Simulation summary

ωB97X-D3(BJ) predicts that gaseous SiFCl2I (name: dichlorofluoroiodosilane) has a F-Si-I angle of 109 degrees.